{"compound": "Ni7PtGeSi3", "space_group": "Pm", "method": "GGA-PBE", "remark": "doubtful: the cell and its end members may not have kept one structure", "ΔH_mix relative to Ni₈GeSi₃ (Pm) and Pt₈GeSi₃ (Pm) [meV atom⁻¹]": 2.310}